Calculated properties

Within DD-PBE0 on HSE06 geometries, the fluorine interstitial next to chlorine replacing oxygen in monoclinic ZrO2 (charge -1, spin 1/2, on the O site with 3 Zr at a mean 2.09 Å, about C1 symmetry, nucleus: Zr with 6 O at 2.12 to 2.30 Å and 1 Cl at 2.48 Å, with the most spin) (remark: hardly checked against measurements for such a metal; much of the isotropic part may be the PAW potential's error; the isotropic part is numerically unsure by about 3 MHz; the orbital term is left out, and may be large; the isotropic part lacks core polarization) is found to have an isotropic ⁹¹Zr hyperfine coupling a of 80.5 MHz.